Computed values

With HSE, we obtain for La on Mg's site in MgO (space group Fm-3m) (charge +1) a separation between the lanthanum atom and each of its 6 nearest oxygen atoms of 2.26 Å and a harmonic lanthanum–oxygen stretch constant for the 6 closest oxygen atoms of 8.4 eV/Å².